Computed values

compound & system & theory & remark & result \\
\hline
gas-phase ligand exchange Ru(C2H5)Cp(CO)2 + AlI3 → RuCpI(CO)2 + Al(C2H5)I2 & - & transition-state theory with Eckart tunneling on PW6B95-D3(BJ)//ωB97X-D3(BJ) & not checked against measurements & log10 of the rate constant in cm³ molecule⁻¹ s⁻¹ (100 °C, high-pressure limit) -17.6; log10 of the rate constant in cm³ molecule⁻¹ s⁻¹ (200 °C, high-pressure limit) -17.4; log10 of the rate constant in cm³ molecule⁻¹ s⁻¹ (300 °C, high-pressure limit) -17.2; log10 of the rate constant in cm³ molecule⁻¹ s⁻¹ (400 °C, high-pressure limit) -17.1 \\
gas-phase dissociation InMe(CF3)⁺ → In(CF3) + CH3⁺ & - & ωB97M-V//ωB97X-D3(BJ) & not checked against measurements & dissociation energy at 0 K 3.92 eV \\
the gas-phase dissociation MnI2 → MnI + I & - & ωB97M-V//ωB97X-D3(BJ) & not checked against measurements & bond dissociation energy at 0 K 3.27 eV \\
formation of MoO(BCl$_2$O)ClF$_2$ from MoO$_2$F$_2$ and BCl$_3$ via gas-phase addition & - & r2SCAN-D4//ωB97X-D3(BJ) & not checked against measurements & reaction enthalpy at 298 K -90.0 kJ/mol \\
Σ31 (7-32)[11-2] symmetric tilt grain boundary in fcc Rh & - & DFT-r2SCAN & - & radius of the largest interstitial hole, to the nearest nucleus 2.13 Å \\
gaseous PdOCl & name: chlorooxopalladium & ωB97M-V//ωB97X-D3(BJ) & - & change in the anion's energy on relaxing from the neutral's geometry -0.07 eV \\
m-ZrO$_2$(-111) surface hydroxylated with 4.5 bridge-bonded OH per nm² & reaction O-Zr(NMe2)3* + H2O → O-Zr(NMe2)2(OH)* + HNMe2 (co-reactant's ligand exchange; following O-H* + Zr(NMe2)4 → O-Zr(NMe2)3* + HNMe2; the grafted Zr is bonded to two O of the surface), slab model with a 1.33 nm² lateral cell & transition-state theory on HSE06-D3(BJ)//r2SCAN+rVV10 & r2SCAN+rVV10 missed its lab check on barriers; a higher saddle may lie on the way; the barrier may be largely the molecule's release from another site & log10 of the rate of crossing the barrier in s⁻¹ (from the gas at 1 Torr, per free site, 300 °C) 0.6; log10 of the rate of crossing the barrier in s⁻¹ (from the gas at 1 Torr, per free site, 400 °C) 0.8; log10 of the rate constant of crossing the barrier in s⁻¹ (from the adsorbed state, 100 °C) -3.6; log10 of the rate constant of crossing the barrier in s⁻¹ (from the adsorbed state, 200 °C) -0.2; log10 of the rate constant of crossing the barrier in s⁻¹ (from the adsorbed state, 300 °C) 2.0; log10 of the rate constant of crossing the barrier in s⁻¹ (from the adsorbed state, 400 °C) 3.5 \\
gaseous IrO2Cl & name: chlorodioxoiridium & ωB97X-D3(BJ) & - & zero-point energy 0.202 eV \\
a regular Zn-O bond near the interface of amorphous HfO2 on amorphous InGaZn4O7 & 1.9 Å into the amorphous InGaZn4O7 from interface 2, total charge 0, reaction: among the atoms of Zn-O + HF, a step that breaks Zn-O, Zn-F, O-Hf, Hf-O and O-H and forms Zn-F, O-Hf, O-H and Hf-O & r2SCAN+rVV10 & one path at one site in one model; may include a change elsewhere in the stack; an end point may not be fully relaxed; not checked against measurements & energy of the initial state relative to the neutral site alone and HF in the gas -1.43 eV; energy of the final state relative to the neutral site alone and HF in the gas -1.03 eV \\
gas-phase negative ion formation via e⁻ + CBrI$_3$ → CI$_3$⁻ + Br & - & CCSD(T)//ωB97X-D3(BJ) & not checked against measurements & thermochemical threshold energy at 0 K -0.32 eV \\
the reaction CH3NHCH2* → CH3NHCH* + H* on W(110) & - & harmonic transition-state theory on optB88-vdW//rev-vdW-DF2 & the same calculation in rev-vdW-DF2 missed its lab check on barriers & log10 of the forward rate constant in s⁻¹ (200 °C) 8.3; log10 of the forward rate constant in s⁻¹ (300 °C) 9.2; log10 of the forward rate constant in s⁻¹ (400 °C) 9.8; log10 of the backward rate constant in s⁻¹ (300 °C, per site at unit coverages) 4.9 \\
ZnO (zinc oxide) & N substitutional on O next to a Cu substitutional on Zn (N$_{O}$–Cu$_{Zn}$), charge 0, spin 1, about C1 symmetry, nucleus: Zn with 1 N at 1.96 Å and 3 O at 1.97 to 2.00 Å, 3.16 Å from the atom with the most spin & r2SCAN on HSE06 geometries & - & quadrupole coupling eQVzz/h of ⁶⁷Zn -9.74 MHz; net spin on the atom (in its Voronoi cell) 0.025 electrons \\
unsupported (110) nanosheet comprising 8 cationic layers of t-HfO$_2$ (P42/nmc) & 2 O removed from each face of the 26 Å² slab cell with 2 F added for each one, indexed using cell edges of 3.6, 3.6 and 5.2 Å & r2SCAN+rVV10 & not checked against measurements; it may have no barrier to the lower form; only metastable & polar displacement of the cations relative to the anions in the film's middle (in-plane magnitude) 0.106 Å; polar displacement of the cations relative to the anions in the film's middle (out-of-plane magnitude) 0.003 Å \\
reaction Ru(C2H5)Cp(CO)2* → Ru(CH3CH)Cp(CO)2* + H* on Ru(0001) precovered with 1.9 (Cp) per nm² & slab area 1.59 × 10⁻¹⁴ cm² per cell & harmonic transition-state theory on RPBE//rev-vdW-DF2 & may be too fast, as any rise to the separated fragments isn't counted; the reactant is unbound in this method, so this means little & log10 of the forward rate constant in s⁻¹ (200 °C) 7.3; log10 of the forward rate constant in s⁻¹ (300 °C) 8.4; log10 of the forward rate constant in s⁻¹ (400 °C) 9.1 \\
gas-phase ligand exchange between GeCl$_4$ and Al(CH$_3$)$_3$ to form GeCl$_3$CH$_3$ and Al(CH$_3$)$_2$Cl & - & PBE0-D3(BJ)//ωB97X-D3(BJ) & not checked against measurements & reaction enthalpy at 298 K -122.9 kJ/mol \\
F_O in amorphous In-Ga-Zn-O (In:Ga:Zn = 2:2:1) & on the site of the oxygen atom that had bonds of 1.83, 1.99 and 2.18 Å to Ga, Zn and In, E$_F$ at the bottom of the conduction band, with respect to ½F$_2$ and ½O$_2$ & DFT-r2SCAN & a learned potential made the glass; not checked against measurements; one site in one model; in a larger cell the conduction band may take its electrons & formation energy (charge -1) 0.72 eV \\